Calculated properties

- CdHgSTe (P3m1, trigonal), under uniaxial strain of +1.5% in the [11-20] direction: PET-OMAD-S (machine-learned potential) frequency of the lowest Γ-point optical mode (negative values denote imaginary frequencies) 20.40 cm^-1
- Sr2GaSbO6 (Fm-3m): WC m<sub>h</sub>* (harmonic average over directions) 1.046 mₑ